First-principles data

We ran RPBE-D3//r2SCAN+rVV10 on hydroxylated α-Al2O3(0001) with 5.1 terminal OH and 5.1 bridging OH per nm², with SiH4 adsorbed (coverage 0.73 × 10¹⁴ cm⁻², molecular state) (remark: not checked against measurements) and found that its E_ads (negative for stable adsorption) is -0.26 eV.
When zinc adatom on the (110) surface of molybdenum is calculated with r2SCAN+rVV10//rev-vdW-DF2 (remark: the same calculation in rev-vdW-DF2 missed its lab check), the adsorption energy (negative values indicate binding) is -1.90 eV and the formation energy against Zn(s) is -0.22 eV.
We ran r2SCAN+rVV10 on NH3 on the (101) surface of α-cristobalite SiO2 carrying 4.9 OCH3 groups per nm² (coverage 0.61 × 10¹⁴ cm⁻², molecular state) (remark: not checked against measurements; distant slab atoms move, so it may depend on the cell's size; at best metastable, as a reacted form is lower in r2SCAN+rVV10) and found that its E_ads (negative for stable adsorption) is -0.29 eV.
We ran rev-vdW-DF2//r2SCAN+rVV10 on TiBr4 on Si(100)-(2×1) where every dimer carries one OH on one atom and one H on the other, the OH always on the same side of the row (coverage 0.85 × 10¹⁴ cm⁻², molecular state) (remark: not checked against measurements) and found that its E_ads (negative for stable adsorption) is -0.74 eV.
When SiMe3F adsorbed on hydroxylated monoclinic HfO2(-111), with 2.3 terminal OH and 2.3 bridging OH per nm² (coverage 0.76 × 10¹⁴ cm⁻², molecular state) is calculated with ωB97M-V//r2SCAN+rVV10 (remark: not checked against measurements; at best metastable, as a reacted form is lower in r2SCAN+rVV10), the E_ads (negative for stable adsorption) is -1.09 eV.